Simulation summary

| formula | symmetry | case | method | remark | result |
|---|---|---|---|---|---|
| rhombohedral Mg1 Se2 Zn1 | No. 160 | -3.6% (0001) biaxial strain, out-of-plane dimension fixed | GGA-PBEsol | - | energy relative to the unstrained cell 28.85 meV/atom; mean in-plane stress, positive in tension -5.374 GPa |
| orthorhombic Ge2 N2 O1 | No. 36 | uniaxial [010] strain of +3% | r2SCAN meta-GGA | - | energy relative to the unstrained cell 5.853 meV/atom; uniaxial stress, positive in tension 4.607 GPa |
| Cu2HgGeS2Te2 | C2 | -2% biaxial strain in the (010) plane | r2SCAN meta-GGA | - | energy relative to the unstrained cell 4.414 meV/atom; mean in-plane stress, positive in tension -1.483 GPa |
| rhombohedral Bi$_{2}$Te$_{3}$ | - | uniaxial [1-100] strain of -3.6% | DFT-LDA | - | energy relative to the unstrained cell 6.772 meV/atom; uniaxial stress, positive in tension -1.789 GPa |
| GeSi7 | I-42m | +2% biaxial strain in the (001) plane | DFT-LDA | - | energy relative to the unstrained cell 8.107 meV/atom; mean in-plane stress, positive in tension 3.177 GPa |
| alpha-BeO | - | +2% (10-10) biaxial strain, out-of-plane dimension fixed | Tersoff (force field) | - | energy relative to the unstrained cell 9.664 meV/atom; mean in-plane stress, positive in tension 10.01 GPa |
| monoclinic Al3 As1 Ga1 N3 | No. 6 | uniaxial [100] strain of +1.6% | PET-OMat-S (machine-learned potential) | - | energy relative to the unstrained cell 2.407 meV/atom; uniaxial stress, positive in tension 3.685 GPa |
| monoclinic Cd2 Mg1 Te4 Zn1 | No. 8 | +3% (010) biaxial strain, out-of-plane dimension fixed | r2SCAN meta-GGA | - | energy relative to the unstrained cell 16.90 meV/atom; mean in-plane stress, positive in tension 2.553 GPa |
| monoclinic Bi4 Cd1 Sr4 Zn1 | No. 8 | (001) plane strained biaxially by +1.2% | GGA-PBEsol | - | energy relative to the unstrained cell 1.630 meV/atom; mean in-plane stress, positive in tension 0.658 GPa |
| tetragonal Co1 Pd3 | No. 123 | (001) plane strained biaxially by +2% | DFT-LDA | doubtful | energy relative to the unstrained cell 7.081 meV/atom |
| tetragonal Al1 B2 N2 P1 | No. 119 | uniaxial [110] strain of +1.5% | PET-OMAD-S+D3(BJ) (machine-learned potential) | - | energy relative to the unstrained cell 2.017 meV/atom; uniaxial stress, positive in tension 4.524 GPa |
| SnSTe | I212121 | -3% uniaxial strain along [100] | PBEsol+D3 | doubtful: it relaxed to a cell whose proportions differ from the given one's by over 8% | energy relative to the unstrained cell 2.483 meV/atom; uniaxial stress, positive in tension -0.831 GPa |